Calculated properties

Formula  Symmetry  Functional  Bulk elastic modulus [GPa]  measured
In2AlP3  P3m1  DFT-LDA  76  -
Ir2NiAgAl8  C222  MACE-MPA-0 (machine-learned potential)  134  -
Ni₂WTiSi₄  P2/m  PET-OMat-S (machine-learned potential)  159  -
RuLaSr₂O₆  R3̄  MACE-MPA-0 (machine-learned potential)  115  -
FeScLa₂O₆  R3̄  PET-OMat-S (machine-learned potential)  134  -
Ge₃S₂Se  P3̄m1  DFT (r2SCAN)  66  -
Fe5Pt2Ni4Ag  Pmm2  MACE-MPA-0 (machine-learned potential)  182  -
TiSiC₂  P6₃mc  PET-OMat-S+D3(BJ) (machine-learned potential)  185  -
GaBAs₂  P4̄m2  DFT (PBEsol)  96  -
Cd₆SSe₂Te₃  C2  PET-OMAD-S (machine-learned potential)  61  -
wurtzite AlP  P63mc  PBE+D3(BJ)  87  AlP (F-43m): bulk modulus = 95 GPa
Ga₃InSe₃S  P3m1  r2SCAN+rVV10  31  -
Ir₃CrSi₄  R3  PET-OMat-S (machine-learned potential)  133  -
PtZrS₄  P2/m  PET-OMAD-S+D3(BJ) (machine-learned potential)  52  -
Ti₂N₂O  Cmc2₁  MACE-MPA-0+D3(BJ) (machine-learned potential)  30  -
Co₄YLu  F4̄3m  PET-OMat-S (machine-learned potential)  101  -